First-principles data

crystal & case & method & remark & vertical photoionization energy (hole release from charge 0) [eV] \\
\hline
baddeleyite-type HfO₂ & Ba incorporated on the Hf sublattice, overall spin moment 0 μB when the defect charge is 0, 1 μB when it is -1 & DD-r2SCAN & one charge is never the lowest (negative U); the host also self-traps holes; such values missed their lab check & 6.12 \\